Calculated properties

Compound & Space group & System & Method & Result \\
\hline
NiIr7 & I4/mmm & on the lattice of NiCu7 & LAK & theoretical band-gap energy 0.00 eV \\
PdNi3Ge2 & P4mm & - & r2SCAN & V/N 12.9 Å^3/atom \\